SiH2I2 adsorbed on amorphous SiO2 with 4.1 OH/nm² (1.45 nm² cell) was studied in rev-vdW-DF2//r²SCAN+rVV10 (remark: not checked against measurements; one patch of a glass that a learned potential made; the slab has a lower form), where its adsorption energy of the intact molecule, negative when bound equals -0.68 eV.

Within RPBE//r²SCAN+rVV10, (dimethylamino)dimethyl(octyl)silane adsorbed on clean ruthenium (0001) surface (1.57 nm² cell) (remark: not checked against measurements; crowded by its periodic images) is found to have an adsorption energy of the intact molecule, negative when bound of 1.35 eV.

Within HSE06-D3(BJ)//r²SCAN+rVV10, dicarbonyl(cyclopentadienyl)(ethyl)ruthenium adsorbed on a full inhibitor layer of acetylacetone (enol) (bound by Hacac + NH2* → C5H7O2* + NH3; 3.4 per nm²), less one molecule per cell, on a-Si3N4 with 4.3 NH2/nm² and 4.3 NH/nm² (1.16 nm² cell) (remark: not checked against measurements; one patch of a glass that a learned potential made; the slab has a lower form) is found to have an adsorption energy of the intact molecule, negative when bound of -0.79 eV.

Within optB88-vdW//r²SCAN+rVV10, pentakis(dimethylamido)tantalum adsorbed on a full inhibitor layer of acetylacetone (enol) (bound by Hacac → C5H7O2* + ½ H2; 2.7 per nm²) on bare W(110) (1.48 nm² cell) (remark: not checked against measurements) is found to have an adsorption energy of the intact molecule, negative when bound of -0.99 eV.

Within optB88-vdW//r²SCAN+rVV10, tetrakis(dimethylamido)hafnium adsorbed on a full inhibitor layer of ethanol (bound by EtOH + OH* → C2H5O* + H2O; 5.6 per nm²), less one molecule per cell, on Cu2O(100) with bridging OH at an areal density of 5.6/nm², standing in for copper's native oxide (1.43 nm² cell) (remark: not checked against measurements) is found to have an adsorption energy of the intact molecule, negative when bound of -0.86 eV.

Isopropoxodimethylaluminium adsorbed on amorphous Al2O3 with 7.2 OH/nm² (1.11 nm² cell) was studied in optB88-vdW//r²SCAN+rVV10 (remark: not checked against measurements; includes a surface proton's move; one patch of a glass that a learned potential made; the slab has a lower form), where its adsorption energy of the intact molecule, negative when bound equals -2.59 eV.

Within r²SCAN+rVV10, bis(ethylcyclopentadienyl)ruthenium adsorbed on a full inhibitor layer of trimethoxy(propyl)silane (bound by Si(nPr)(OMe)3 → SiC5H13O2* + CH3O*; 1.7 per nm²) on clean TiN(100) surface (1.78 nm² cell) (remark: not checked against measurements; its electronic state is in doubt) is found to have an adsorption energy of the intact molecule, negative when bound of -0.68 eV.

Bis(ethylbenzene)molybdenum adsorbed on a full inhibitor layer of trimethoxy(propyl)silane (bound by Si(nPr)(OMe)3 → SiC5H13O2* + CH2O* + ½ H2; 2.0 per nm²), less one molecule per cell, on clean molybdenum (110) surface (1.54 nm² cell) was studied in r²SCAN+rVV10 (remark: not checked against measurements), where its adsorption energy of the intact molecule, negative when bound equals -1.32 eV.

Within r²SCAN+rVV10, MoCl5 adsorbed on amorphous Ta2O5 with 4.7 OH per nm² (1.27 nm² cell) (remark: not checked against measurements; includes a surface proton's move; one patch of a glass that a learned potential made; the slab has a lower form) is found to have an adsorption energy of the intact molecule, negative when bound of -2.54 eV.

HfCl4 adsorbed on a full inhibitor layer of pyridine (bound by pyridine → C5H4N* + H*; 3.8 per nm²) on bare C54-TiSi2(001) (1.57 nm² cell) was studied in r²SCAN+rVV10 (remark: not checked against measurements; the slab has a lower form), where its adsorption energy of the intact molecule, negative when bound equals -0.64 eV.

Within rev-vdW-DF2//r²SCAN+rVV10, tricarbonyl(trimethylenemethane)ruthenium adsorbed on a full inhibitor layer of acetic acid (bound by AcOH + OH* → C2H3O2* + H2O; 6.7 per nm²), less one molecule per cell, on amorphous HfO2 with 6.7 OH/nm² (1.19 nm² cell) (remark: not checked against measurements; one patch of a glass that a learned potential made) is found to have an adsorption energy of the intact molecule, negative when bound of -0.47 eV.

Within r²SCAN+rVV10, B2H6 adsorbed on bare Si(100), with buckled dimers (p(2×2)) (1.18 nm² cell) is found to have an adsorption energy of the intact molecule, negative when bound of -0.42 eV.

Within ωB97M-V//r²SCAN+rVV10, H2 adsorbed on a full inhibitor layer of bis(dimethylamino)dimethylsilane (bound by SiMe2(NMe2)2 + H* → SiC4H12N* + C2H7N; 2.3 per nm²) on hydroxylated monoclinic ZrO2(-111), with 4.5 bridging OH per nm² (1.33 nm² cell) (remark: r2SCAN+rVV10 missed its lab check on layers' densities and losses) is found to have an adsorption energy of the intact molecule, negative when bound of -0.20 eV.

Tricarbonyl(2,3-dimethylbutadiene)ruthenium adsorbed on bare Pt(111) (1.07 nm² cell) was studied in rev-vdW-DF2//r²SCAN+rVV10 (remark: this method missed its lab check on desorption; its electronic state is in doubt; the adsorbed molecule has a nearly broken bond), where its adsorption energy of the intact molecule, negative when bound equals -2.44 eV.